Computed values

AgTi<sub>4</sub> [R-3m, rhombohedral]
functional: r2SCAN+D3(BJ)
formation energy: 0.07 eV per atom

MgZn<sub>5</sub>SiO<sub>8</sub> [Immm, orthorhombic]
functional: hybrid DFT (HSE06)
calculated smallest direct gap: 3.538 eV
median energy of the optical transitions: 12.00 eV

Co6BPb2 [P-62m]
functional: PBEsol+DMFT
largest lasting moment of a d shell in the paramagnet: 0.713 μB
largest instantaneous moment of a d shell: 1.531 μB
mass enhancement of the quasiparticles: 2.200

K<sub>4</sub>ThS<sub>4</sub> [C2/m, monoclinic]
functional: DFT (r2SCAN)
mean electron effective mass: 0.68 electron masses

Ti2FeIr2PdZnGa [I212121], +2.4% uniaxial strain along [100]
functional: DFT (r2SCAN)
remark: doubtful
volume: 14.0 Å³ per atom

Ti2Si [I4/mcm]
functional: DFT (r2SCAN)
volume: 15.5 Å³ per atom

NaAgI<sub>6</sub> [P-1, triclinic], +1.5% biaxial strain in the (001) plane
functional: DFT-PBEsol
hole mass (harmonic mean over directions): 0.249 m_e
energy relative to the unstrained cell: 0.698 meV/atom
mean in-plane stress, positive in tension: 0.190 GPa

ordered NiSe<sub>1.5</sub>S<sub>0.5</sub> [C2/m, monoclinic], C2/m order with 33% unlike pairs
functional: MACE-MPA-0 (machine-learned potential)
remark: doubtful: it includes the strain energy of another functional's geometry
formation energy: -0.24 eV per atom